First-principles data

crystal  theory  d(Al–H) at the transition state for the bond being cleaved [Å]  magnitude of the imaginary vibrational wavenumber at the saddle point, slab kept rigid [1/cm]  Bader charge on the adsorbate in the transition state (net) [e]  ΔZPE‡ (forward) [eV]
the reaction AlH* → Al* + H* on Al-terminated D023-ZrAl3(110)  rev-vdW-DF2  2.44  234  -0.59  -0.03